First-principles data

## the reaction Ir(acac)(CO)2* + O* → Ir(CH3C(O)CC(CH3)O)(CO)2* + OH* on Ir(111), acac: acetylacetonate
rev-vdW-DF2 results
remark: this method missed its lab check
transition-state energy relative to the separately adsorbed reactants: 1.55 eV

## reaction Ru(C2H5)Cp(CO)2* + O* → Ru(C2H5)Cp(CO)* + CO2* on Ru(0001) precovered with 7.5 O per nm², surface cell area 1.59 nm²
RPBE//rev-vdW-DF2 results
remark: an adsorbed state may be short-lived; the barrier may be too low, as DFT didn't follow the whole path
transition-state energy relative to the separately adsorbed reactants: 1.71 eV

## elementary step CH3CH* + O* → CH2CH* + OH* on Rh(111)
rev-vdW-DF2 results
remark: this method missed its lab check
transition-state energy relative to the separately adsorbed reactants: 1.36 eV

## surface reaction Zn(C2H5)(ads) + H(ads) → Zn(ads) + C2H6(ads) on Mo(110)
optB88-vdW//rev-vdW-DF2 results
remark: the same calculation in rev-vdW-DF2 missed its lab check; only an estimate, as no saddle converged
transition-state energy relative to the separately adsorbed reactants: 1.10 eV